DFT results

GGA-PBEsol run on Sn2Si3CGe4 (Imm2) finished: DOS near EF (about ±0.2 eV) = 0.116 states/eV per atom
PET-OMat-S (machine-learned potential) run on ZrSiCSn (P3m1) (remark: doubtful: the cell's symmetry or starting geometry may have kept it from a lower structure) finished: elastic modulus C11 = 130.0 GPa, elastic modulus C12 = 63.92 GPa, elastic modulus C13 = 50.37 GPa, elastic modulus C33 = 245.1 GPa, elastic modulus C44 = -42.37 GPa